Computed values

Calculations on Au₁₁LaZn (C2/m) with DFT (r2SCAN) yield an E_form of -0.29 eV atom⁻¹.

Calculations on IrO₄Ti (Cmmm) with DFT (r2SCAN) yield a real part of the dielectric function at 633 nm of 7.5 and a dielectric loss factor ε″ at 633 nm wavelength of 3.6.

With DFT (r2SCAN), we obtain for As₄CaCu₈ (I4/m) a volume-normalised absorption cross-section of a small spherical particle in water over 400–700 nm of 14 μm²/μm³ and a volume-normalised absorption cross-section of a small spherical particle in water over 700–1350 nm of 7.8 μm²/μm³.

With DFT (r2SCAN), we obtain for O₅Sc₂Sr₂ (C2/m) an elastic modulus c11 of 174 GPa, an elastic modulus c12 of 90.0 GPa, an elastic modulus c13 of 31.0 GPa, an elastic modulus c22 of 231 GPa, an elastic modulus c23 of 91.0 GPa and an elastic modulus c33 of 140 GPa.

With DFT (r2SCAN), we obtain for BaS₃V (Cc) a compression modulus of 36 GPa.

With r2SCAN shifted to the HSE06 gap, we obtain for K4CdZnGe2 (C2/m) a refractive index nb at 589 nm of 3.70, a refractive index for 589 nm light polarised at an angle of 29° to the a-axis of 4.95 and a refractive index at 30° from [001] at a wavelength of 589 nm of 5.03.

Calculations on Hf₆In₂Ru (P-62m) with DFT (r2SCAN) yield an ωp of 3.18 eV, an rms Fermi velocity ⟨v_F²⟩^(1/2) of 2.83 ×10⁵ m/s, a ρ0λ product of 15.8 ×10⁻¹⁶ Ω m², a lowest plasma frequency ωp of 1.94 eV, a largest principal value of ωp of 4.77 eV and a resistivity scaling figure of merit ρλ for the best axis of 8.29 ×10⁻¹⁶ Ω m².

Calculations on Rb2Co(H2P2O7)2·2H2O (P-1) with r2SCAN+U yield a Pugh ratio (K/G) of 1.91, a longitudinal sound velocity vL of 3.83 km/s, a transverse elastic wave velocity vt of 2.13 km/s, an average elastic wave velocity vm of 2.37 km/s, a characteristic Debye temperature Θ of 309 K and a κph,min of 0.86 W/mK.

With r2SCAN + spin-orbit coupling, we obtain for rutile GeO2 (P42/mnm) a VB spin splitting of 0.00 meV, a valence-band spin-splitting coefficient α of 0.00 eV Å, a conduction band spin-splitting energy of 0.00 meV and a linear spin-splitting coefficient of the conduction band of 0.00 eV Å.

Calculations on HfIr2Pd (P4/mmm) with DFT (r2SCAN) yield an unscreened intraband plasma energy of 5.50 eV, a lowest unscreened intraband plasma energy over electric-field directions of 4.88 eV, a ħω of the lowest plasmon of 10.47 eV, a total solar absorptance of an opaque surface of 42 %, a visible light transmittance of a 10 nm film of 24 % and a width of the hyperbolic frequency range of 0.00 eV.

Calculations on C₁₂H₉Cl₂CuN₃S (Cc) with r2SCAN+rVV10 yield an electron DOS effective mass of 3.3 mₑ, an effective density of states at the conduction band edge at 300 K of 1.5e+20 cm⁻³, a separation between the lowest conduction band and the next one of the same spin of 0.01 eV, an energy separation to the opposite-spin conduction band minimum of 0.96 eV, a mh of 4.4 mₑ and a hole DOS effective mass of 4.2 mₑ.

With DFT (r2SCAN), we obtain for Co₄HfSc (F-43m) an unscreened intraband plasma energy of 3.64 eV, a ħω of the lowest plasmon of 15.13 eV, a −ε1/ε2 at 633 nm of 0.19, a total solar absorptance of an opaque surface of 38 %, a visible light transmittance of a 10 nm film of 17 % and an avg. Im ε_inter for λ from 800 to 2500 nm of 46.